Calculated properties

rev-vdW-DF2//r²SCAN+rVV10 gives a neutral S atom on N's site in H-covered (0001) surface of GaN (H coverage of 3/4 monolayer, surface supercell of 1.05 nm²) (remark: r2SCAN+rVV10 missed its lab check; the polar slab has an unscreened field; the reference has a trapped carrier, so it depends on that one's depth) a ΔE$_{seg}$(L6→L2), negative for favourable segregation of -1.35 eV and a segregation energy from layer 6 to layer 4, negative if favorable of -0.45 eV.